Computed values

Sc₂Te₃ [R3̄m], free-standing 2D crystal, 2-layer slab by PBE+D3(BJ) => cleavage energy 0.45 J/m^2